DFT results

With r²SCAN, we obtain for BiTi4S8 (space group #5) a formation energy from the elements of -1.3 eV per atom.
Calculations on CaAu6Zn2 (space group #191) with r²SCAN (remark: metallic, and in good metals electrons carry most of the heat) yield a bulk-to-shear modulus ratio of 3.94, a longitudinal elastic wave velocity (v_l) of 3.28 km s⁻¹, a transverse elastic wave velocity v_t of 1.43 km s⁻¹, a mean sound velocity v_m of 1.62 km s⁻¹, a θ_Debye of 174 K and a lower limit of lattice thermal conductivity of 0.45 W/m-K.
With r²SCAN, we obtain for SrZnOSe (space group #62) an electron effective mass along b of 0.20 m₀, a conduction-band effective mass along c of 0.26 m₀ and a m_e* along a of 0.33 m₀.
With HSE06, we obtain for Tb6IrBr10 (space group #2) (remark: 4f levels left out) a computed E_g (direct) of 0.54 eV and a computed band gap with SOC of 0.46 eV.
Calculations on TlCuAlF6 (space group #5) with r2SCAN+U yield an average Bader charge of Tl of 0.93 e, an average Bader charge of Cu of 1.45 e, an average Bader charge of Al of 2.63 e and an average Bader charge of F of -0.84 e.
Calculations on V2CSe (space group #194) with r²SCAN yield a shortest V–C distance of 2.08 Å and a shortest V–Se distance of 2.59 Å.
With r²SCAN, we obtain for LiPaCS (space group R-3m) an electron effective mass for density of states calculations of 1.6 m₀, an effective density of states for electrons at T = 300 K of 5.1e+19 per cm³, an energy of the next conduction band above the lowest one of 0.62 eV, a m_h* of 1.2 m₀, a valence-band density-of-states effective mass of 3.7 m₀ and an effective density of states at the valence band edge at 300 K of 1.8e+20 per cm³.
Calculations on La2Ru2Si2B (space group #12) with r²SCAN yield a B quadrupolar coupling magnitude of 1.86 MHz and a highest-frequency B NQR line of 0.935 MHz.
With r²SCAN, we obtain for TiCr2Mn (space group #216) a ħω_p (intraband, unscreened) of 4.01 eV, an energy of the lowest plasmon mode of 9.72 eV, a −ε_1/ε_2 at 633 nm of 0.08, a solar energy absorption of an opaque layer of 42 %, a daylight transmittance of a 10 nm film of 23 % and an average interband ε₂ between 800 and 2500 nm of 41.
Calculations on K4Mo2O6S2·3H2O (space group #15) with r²SCAN yield a hole effective mass along [100] of 12 m₀ and a m_h* along b of 15 m₀.
With r2SCAN shifted to the HSE06 gap, we obtain for TiGeO4 (space group #119) a RI (long-wavelength limit) of 2.09, a clamped-ion dielectric permittivity ε(∞) of 4.35, a real part of the complex refractive index at 589 nm of 2.14, an optical anisotropy Δn in the long-wavelength limit of 0.054, a birefringence (λ = 589 nm) of 0.059 and a V_d of 25.
With r²SCAN, we obtain for Ta2NiSi2 (space group #12) a Ta 5d partial density of states at the Fermi level per eV per Ta atom of 0.23, a Ni 3d partial density of states at the Fermi level per eV per Ni atom of 0.11 and a Si 3p partial density of states at the Fermi level per eV per Si atom of 0.033.